TM predicts that SrBa2O3 [Cmcm] (external pressure of 3 GPa) has an average volume per atom of 18.5 Å³/atom.
GGA-PBEsol predicts that MgBaGe [F-43m] has an isotropic shear modulus μ (Hill approximation) of 8.65 GPa, a Hill-averaged Young's modulus of 23.91 GPa, a highest zone-center phonon frequency of the computed cell of 194.5 1/cm, an alloy formation enthalpy from the Fm-3m parent compounds Mg2Ge and Ba2Ge of 2.691 meV atom⁻¹ and a Poisson's ratio (Hill) of 0.383.
r2SCAN meta-GGA predicts that HfZnN2 [I41/amd] has a me* of 0.39 m₀.
SevenNet-l3i5 (machine-learned potential) gives In2Y6Ga3Si [I4mm] a lowest optical-branch frequency at the BZ center (negative for an imaginary mode) of 36.32 1/cm.
HSE12 predicts that Mo3Ir [Pm-3n] (+2% uniaxial strain along [111]) has a lowest optical-branch frequency at the BZ center (negative for an imaginary mode) of 58.28 1/cm.
optB88-vdW predicts that IrNaF6 [R-3] (uniaxially strained by +3% along [1-100]) has a density of states N(E) averaged over approximately EF ± 0.2 eV of 0.917 states/eV per atom, a spin polarisation near the Fermi level of -100 % and a largest atomic spin magnetic moment of 1.242 μB.
PBEsol+D3(BJ) gives Cu3BaO4 [Cmmm] ((010) in-plane biaxial strain of +3%, no out-of-plane cell relaxation) a net magnetization of 0.06 Bohr magnetons per atom.
r2SCAN+D3(BJ)-ATM gives NaHfZrN3 [C2/m] (remark: doubtful: it includes the strain energy of another functional's geometry) a heat of formation of -1.68 eV per atom.
rev-vdW-DF2 gives Pb2SnO4 [P1] an average volume per atom of 18.1 Å³/atom.
HSE06 hybrid DFT predicts that Al2In2NSb3 [P-4m2] has a lowest optical-branch frequency at the BZ center (negative for an imaginary mode) of 41.94 1/cm.
SevenNet-l3i5 (machine-learned potential) predicts that Lu4HfZrN6 [C2/m] has an isotropic shear modulus μ (Hill approximation) of 123.2 GPa, a Hill-averaged Young's modulus of 310.4 GPa, a highest zone-center phonon frequency of the computed cell of 550.3 1/cm, an alloy formation enthalpy from the P-3m1 parent compounds Lu2HfN3 and Lu2ZrN3 of -1.204 meV atom⁻¹, a Poisson's ratio (Hill) of 0.259 and a polycrystalline longitudinal sound velocity of 5.768 km/s.
DD-PBE0 gives SeF6 [Im-3m] (external pressure of 8 GPa) a calculated E_gap of 11.10 eV.
HSE06 hybrid DFT predicts that Rb2ZnF6 [Fm-3m] has an average volume per atom of 17.6 Å³/atom.
r2SCAN+D3(BJ)-ATM predicts that In2CuAuTe4 [I-42m] has an average volume per atom of 31.3 Å³/atom.
DFT-LDA gives ordered Cd0.8Zn0.2Se0.2Te0.8 [I-4m2] (-2.25% equibiaxial strain in (001)) a calculated E_gap of 0.62 eV.
MACE-MPA-0+D3(BJ) (machine-learned potential) predicts that In3TlH4Se4 [P1] has an average volume per atom of 25.6 Å³/atom.
optB86b-vdW predicts that OI2 [I41/amd] has a density of states N(E) averaged over approximately EF ± 0.4 eV of 0.710 states/eV per atom.
r2SCAN meta-GGA predicts that Au3Ba2Si [Pmm2] has a θD from the mean sound velocity of 167.7 K.
GGA-PBEsol gives ZnCsAs [C2/m] (remark: doubtful) a mean high-frequency relative permittivity of 7.574 and an orientationally averaged refractive index in the long-wavelength limit of 2.752.
vdW-DF gives LuScS2BrCl [Pmm2] a calculated minimum direct energy gap of 2.227 eV.
GGA-PBEsol predicts that La4NiPt3Zn2 [Cm] has a mass per unit volume of 10.28 g/cm3, a mean distance to the closest neighbouring atom of 2.750 Å, a unit-cell parameter a of 7.181 Å, a length of lattice vector b of 8.563 Å, a lattice parameter c of 7.162 Å and an interaxial angle β in the conventional cell of 102.7 °.
HSE06 hybrid DFT predicts that ordered Ba0.5Sr0.5C2 [P-1] has a calculated E_gap of 3.48 eV.
r2SCAN meta-GGA gives Pt2Nb [I4/mmm] (remark: without LO-TO splitting) a top zone-centre optical mode of 171 1/cm.
RPA@r2SCAN gives BeMgC4 [Cmmm] (remark: doubtful: the cell and its end members may not have kept one structure) an alloy formation enthalpy from the P42/mnm parent compounds MgC2 and BeC2 of 1.028 meV atom⁻¹.